First-principles data

When RuPt4Zn (P4/mmm) is calculated with LDA, the density of states N(E) averaged over approximately E_F ± 0.2 eV is 0.831 states/eV per atom.

When ordered VS0.25Se1.5Te0.25 (Cm) is calculated with r2SCAN+D3(BJ), the ρ is 5.592 g/cm³, the average nearest-neighbor distance ⟨d_NN⟩ is 2.470 Å, the unit-cell parameter a is 26.35 Å, the b is 3.339 Å, the unit-cell parameter c is 5.786 Å and the β angle of the conventional unit cell is 102.4 °.

When ScWCr (Imma) is calculated with MACE-MPA-0 (machine-learned potential), the B_0 is 142 GPa.

We ran rev-vdW-DF2 on Sc2STe2 (R-3m) (+0.8% equibiaxial strain in (0001)) and found that its cell volume per atom is 26 A^3/atom.